Computed values

otherwise H-terminated Si(110), band of the bend of SiH bonded to three Si (mixed with the bend of SiH bonded to Ge and two Si; 4 modes per cell) at the reacting site after the step Cl* + H* → HCl(g) (at two bonded surface atoms (Si-Cl and Ge-H)), 1.3 nm² cell | r2SCAN+rVV10 (remark: the product may have lower forms) | lowest harmonic frequency in the band: 618 cm-1 | harmonic frequency ω of the band's highest-frequency mode: 634 cm-1
CO2* → CO* + O* on Ir(111) precovered with 5.8 × 10¹⁴ CO cm⁻², 1.03 nm² cell | harmonic transition-state theory on rev-vdW-DF2 (remark: this method missed its lab check on clean surfaces' barriers) | lg(k_fwd/s⁻¹) at 200 °C: 3.4 | lg(k_fwd/s⁻¹) at 300 °C: 4.7 | lg(k_fwd/s⁻¹) at 400 °C: 5.6 | base-10 logarithm of the per-site reverse rate constant in s⁻¹ at 300 °C and unit coverages: 2.2 | log10 of the reactive uptake coefficient at 300 °C, excluding site blocking by the layer: -7.6
amorphous In-Ga-Zn-O (In:Ga:Zn = 1:4:1), O atom (bonded to 1 In and 2 Ga; 2.94 Å from the defect) at an O vacancy (charge 0; the missing O was bonded to 1 In and 2 Ga; nearest metals Ga at 1.3 Å, Ga at 1.6 Å, In at 2.2 Å, In at 3.4 Å and Ga at 3.4 Å) | r2SCAN (remark: not checked against measurements; a learned potential made the glass; with the core hole its sign may differ) | initial-state ΔBE(O 1s) vs. the O mean in the defect-free film: -0.12 eV | ΔEB(O 1s, initial state) with respect to the same site in the defect-free cell: -0.35 eV
4H-SiC in P63mc, Cd on Si's site, on the hexagonal site of Si, net spin 2 μB at charge 0 and 1 μB at charge -1 | r2SCAN (remark: such values missed their lab check) | emission FWHM at 0 K for electron capture in charge state 0: 0.29 eV | FWHM at 0 K of the luminescence from hole capture by a centre of charge -1: 0.30 eV
bare Cu(100), reaction SiMe3(NMe2) → C5H14NSi* + H* (by C-H scission; SiMe3(NMe2) = (dimethylamino)trimethylsilane), 1.01 nm² cell, gas at 10 Pa | transition-state theory on r2SCAN+rVV10 (remark: this method missed its lab check on sticking probabilities) | Arrhenius activation energy of the reaction from the adsorbed state at 250 °C: 0.99 eV | log10 of the forward prefactor in s⁻¹ at 250 °C, with the adsorbed state as the initial state: 12.2 | log10 of the surface reaction rate constant relative to the adsorbed state, k in s⁻¹, T = 250 °C: 2.6 | log10 of the rate constant of the reverse reaction in s⁻¹ at 250 °C: 4.3 | log10 of the reaction probability per impingement at T = 250 °C: -5.5
wz-AlN with a cation-site Yb concentration of 8.33%, stress-free, one quasi-random Al44Yb4N48 cell, lowest unconstrained path found for polarization reversal in 48 formula units | PBEsol (remark: not checked against measurements) | polarisation switching barrier: 74.3 meV per formula unit
CHCHO* → HCO* + CH* on Mo(110) | optB88-vdW//rev-vdW-DF2 (remark: the same calculation in rev-vdW-DF2 missed its lab check) | reaction barrier measured from the adsorbed reactant: 0.74 eV
bare Ru(0001), reaction [C4H8O3P]H* + RuO4 → [C4H8O3P]ORuO2(OH)* at a full inhibitor layer of butylphosphonic acid (bound by BuPO3H2 → PC4H10O3* + ½ H2; 5.7 per nm²), 1.57 nm² cell | r2SCAN+rVV10 (remark: not checked against measurements; the reference layer relaxed to a lower form) | transition-state energy relative to the separated reactants: 0.24 eV | energy of the adsorbed products relative to the separated reactants: -1.65 eV
aqueous Si(OH)2-O in the ring Si(OH)2O(SiH2O), before any attack on the bond shown by the dash | ωB97M-V/SMD//B3LYP-D4 | Wiberg index of the scissile Si–O bond to the leaving group: 0.67 | intrinsic atomic orbital (IAO) charge on the Si center: 1.96 e | IAO charge q(O) of the leaving atom: -1.05 e | orbital energy of the HOMO: -11.445 eV | lowest virtual orbital energy εL (possibly a diffuse state): 0.662 eV
hexagonal gallium nitride, platinum at an interstitial site | DD-RSH-CAM (remark: a lower state may be missing; spin-orbit coupling matters here, and is left out; less sure for a partly filled d or f shell; this method missed its lab check) | (4+/2+) charge transition level above the VBM: 0.48 eV | (4+/2+) charge transition level below the CBM: 3.16 eV | (2+/+) charge transition level above the VBM: 0.92 eV | (2+/+) charge transition level below the CBM: 2.71 eV | (+/0) charge transition level above the VBM: 1.68 eV | (+/0) charge transition level below the CBM: 1.96 eV
cubic aluminum in Fm-3m, fluorine at an interstitial site, most stable site, F next to 4 Al, F taken from HF with release of H2 | RPBE on rescaled r2SCAN geometries (remark: not checked against measurements) | E_sol (no ZPE): 0.96 eV | ΔE_sol (with r2SCAN ZPE correction): 0.89 eV
wurtzite zinc oxide in P63mc, lanthanum atom occupying a zinc lattice site | DD-RSH-CAM + a hydrogenic model with r2SCAN's band mass (remark: less sure for a partly filled d or f shell; the host's gap may be too wide; this method missed its lab check) | (+/0) charge transition level above the VBM: 3.91 eV | (+/0) charge transition level below the CBM: 0.03 eV
an extra Ru atom in amorphous Si4O5N2, charge 0, mean over cells | r2SCAN (remark: not checked against measurements; a learned potential made the glass) | barrier to diffuse 10 Å from its lowest-energy site: 2.97 eV
dicobalt hexacarbonyl tert-butylacetylene adsorbed on bare W(110), coverage 0.67 per nm², intact | rev-vdW-DF2 (remark: partly dissociated, with a bond stretched by over 18%) | shortest bond from adsorbate C to surface W: 2.10 Å
perovskite modification of CaTiO3, (110) film at -2% biaxial strain, space group Pnma, pseudocubic axes a ≤ b | PBEsol (remark: the same calculation in r2SCAN+rVV10 missed its lab check; r2SCAN+rVV10 missed a lab check of how strain shifts anatase's soft mode) | soft-mode frequency ωs in the a direction: 33 cm-1 | soft-mode wavenumber along b: 33 cm-1 | soft-mode frequency (E ∥ c): 65 cm-1 | a-axis soft-mode contribution normalized to the a-axis ionic dielectric constant: 0.58 | fraction of the b-axis ionic permittivity due to the soft mode: 0.58 | proportion of the ionic dielectric response along c arising from the soft phonon: 0.11
bare MgO(100), Si atom (bonded to 3 Cl and Si) of intact adsorbed Si2Cl6, coverage 0.71 per nm² | r2SCAN on r2SCAN+rVV10 geometries (remark: a bond of the surface opens) | initial-state Bader charge of Si (no core hole): 1.97 e | Q_Bader of Si (final state, incl. core-hole charge): 1.33 e | adsorbate's uptake of Bader electrons in response to core ionisation (overstates the charge transfer): 0.13
amorphous HfO2 with 6.7×10¹⁴ OH/cm², reaction HfCl4 → HfCl3* + Cl* at a full inhibitor layer of trimethoxy(propyl)silane (bound by Si(nPr)(OMe)3 + H* → SiC5H13O2* + CH4O; 2.5 per nm²), 1.19 nm² cell | HSE06-D3(BJ)//r2SCAN+rVV10 (remark: not checked against measurements; from a constrained structure, not a true saddle; one patch of a glass that a learned potential made; the top may be a constrained point on the way into the layer) | transition-state energy relative to the separated reactants: -0.54 eV | TS energy on the inhibited surface relative to that on the uninhibited surface, each at its best site: 1.82 eV
monoclinic IGZO in P2/m, zinc-on-indium antisite, with its cations ordered, in its lowest form at each charge | HSE06 (remark: not checked against measurements) | (+/0) charge transition level above the VBM: 0.15 eV | pressure derivative of the (+1/0) level position above the valence-band maximum: -18 meV/GPa | pressure dependence of the (+1/0) level depth below EC, d(EC − ET)/dP: 41 meV/GPa
methylated amorphous SiO2 with 2.8 Si-CH3/nm² and 1.4 OH/nm² (model of SiOCH), reaction MoF6 → MoF5* + F* (opening one of the surface's Si-O bonds), 1.45 nm² cell | rev-vdW-DF2//r2SCAN+rVV10 (remark: r2SCAN+rVV10 missed its lab check on barriers; one patch of a glass that a learned potential made; the slab may have a lower form) | activation barrier from the adsorbed state: 1.09 eV | transition-state energy relative to the separated reactants: 0.70 eV
β-Si3N4(0001) terminated with 6.0 NH2/nm² and 6.0 NH/nm², etch step (*N)2SiF2 + H2(g) → (*N)SiHF2 + *NH (H2 breaking the Si-N back bond; once the site has reacted with 1 HF; the site also has a dative bond to *NH2), 1.50 nm² cell | rev-vdW-DF2//r2SCAN+rVV10 (remark: r2SCAN+rVV10 missed its lab check on barriers) | activation energy from the adsorbed state: 1.70 eV | transition-state energy relative to the separated reactants: 1.61 eV
polar orthorhombic HfO2 containing Si on 12.5% of the cation sites in a planar arrangement, adjacent cation planes normal to the a axis being filled in turn, stress-free, Hf28Si4O64 cell | r2SCAN+rVV10 | Z*(Si), mean: 4.19 e | Z*(Hf), mean: 5.17 e | Z*(O), mean: -2.52 e
YNiGe3 in Cmmm, r2SCAN structure, axes a < c < b | HSE06 + Boltzmann transport with a constant mean free path (remark: the same calculation in r2SCAN missed its lab check; a component's sign depends on the scattering that is assumed; so anisotropic that a polycrystal's value can lie far from the mean) | ordinary Hall coefficient R0 at 295 K in a weak field parallel to a (negative for electron-like carriers): -0.217 ×10⁻¹⁰ m³/C | ordinary Hall effect (OHE) coefficient in a weak b-axis magnetic field at 295 K (negative for electrons): 4.84 ×10⁻¹⁰ m³/C | low-field ordinary Hall coefficient RH at 295 K for B ∥ c: -4.02 ×10⁻¹⁰ m³/C | ordinary Hall effect (OHE) coefficient averaged over orientations at 295 K (weak field, negative for electrons): 0.200 ×10⁻¹⁰ m³/C
(10-14) surface of NiCl2, reaction Ni(N2H4)* + N2H4(g) → Ni(N2H4)2* at a top Ni atom (originally bonded to 5 Cl), 1.44 nm² cell | r2SCAN+rVV10 (remark: not checked against measurements) | ligand-uptake reaction energy: -1.77 eV
a free-standing (100) film of 6 cation layers cut from monoclinic (P21/c) Hf0.5Zr0.5O2, Hf and Zr in alternate planes, with 2 H2O taken up on each face per 27 Å² cell | one-shot HSE06 on r2SCAN+rVV10 orbitals and geometries (remark: this method missed its lab check; sensitive to the arrangement of H; the k-mesh can miss a band edge) | ionization energy from the bulk VBM averaged over both surfaces: 7.49 eV
Al2O3/Ge(001) interface, Ge atom (bonded to 1 H at 1.50 Å, 1 O at 1.80 Å and 2 Ge at 2.47 to 2.49 Å; 0.3 Å into the Ge from the interface) in a stack | HSE06 (remark: one small model of the interface) | IAO partial charge on Ge in the ground state: 0.64 e
e + BCl(PH3) → PH3 + BCl+ + 2e (dissociative ionization, gas phase) | B2GP-PLYP-D3(BJ)//ωB97X-D3(BJ) (remark: not checked against measurements; a ground state's spin is unsure; the neutral has a lower form) | reaction threshold energy from thermochemistry at 0 K: 9.78 eV
Al(CH3CH(CH2)CH3)2(acac) adsorbed on Al/Rh-terminated RhAl(110), acac: acetylacetonate | detailed balance with unit sticking on r2SCAN+rVV10//rev-vdW-DF2 (remark: the same calculation in rev-vdW-DF2 missed its lab check on binding energies) | lg(k_des/s⁻¹) at T = 200 °C: -1.4 | lg(k_des/s⁻¹) at T = 300 °C: 2.7 | lg(k_des/s⁻¹) at T = 400 °C: 5.4
adlayer of CH on Si-terminated IrSi(011) (axes b < a < c), 1.57 nm² cell | rev-vdW-DF2 (remark: the surface itself rearranges) | work function of the adsorbate-covered surface at 7.6 per nm²: 4.26 eV | adsorbate Bader charge, averaged over the adlayer, at 7.6 adsorbates/nm²: -1.05 e | work function of the adsorbate-covered surface at 10.2 per nm²: 4.25 eV | adsorbate Bader charge, averaged over the adlayer, at 10.2 adsorbates/nm²: -1.14 e | work function of the adsorbate-covered surface at 10.8 per nm²: 4.22 eV | adsorbate Bader charge, averaged over the adlayer, at 10.8 adsorbates/nm²: -1.15 e
platinum cobaltate delafossite, r2SCAN structure | PBEsol + Boltzmann transport with a constant relaxation time (remark: the same calculation in r2SCAN missed its lab check on Hall coefficients for a constant mean free path; the mean Hall coefficient's sign depends on the scattering that is assumed; may not be converged; so anisotropic that a polycrystal's value can lie far from the mean; numerically unsure, as it hardly conducts in one direction) | ordinary Hall coefficient R0 at 295 K in a weak field parallel to a (negative for electron-like carriers): 27.6 ×10⁻¹⁰ m³/C | low-field ordinary Hall coefficient RH at 295 K for B ∥ c: -2.26 ×10⁻¹⁰ m³/C | ordinary Hall effect (OHE) coefficient averaged over orientations at 295 K (weak field, negative for electrons): 17.7 ×10⁻¹⁰ m³/C
Cu native-oxide surrogate, Cu2O(100) with 5.6 bridging OH per square nanometer, bis(acetylacetonato)dicarbonylruthenium adsorbed, 1.43 nm² cell | transition-state theory on rev-vdW-DF2//r2SCAN+rVV10 (remark: not checked against measurements) | Arrhenius desorption activation energy of the intact molecule at 250 °C: 0.76 eV | log10[k_des,mol (s⁻¹)] at 150 °C: 10.2 | log10[k_des,mol (s⁻¹)] at 250 °C: 11.9 | log10[k_des,mol (s⁻¹)] at 350 °C: 13.1
TaCp(CO)3 adsorbed on Si-terminated TaSi2(10-12) | RPBE//rev-vdW-DF2 (remark: the same calculation in rev-vdW-DF2 missed its lab check; the surface itself rearranges) | formation energy w.r.t. Ta(s) + CH4(g) + H2O(g) + H2(g): 11.54 eV
an adatom of B on free-standing monolayer 2H-MoS2 | HSE06 (remark: such values missed their lab check) | (2+/+) charge transition level above the VBM: -0.25 eV | (2+/+) charge transition level below the CBM: 2.47 eV | position of the +2/+1 defect transition level relative to E_vac: -6.63 eV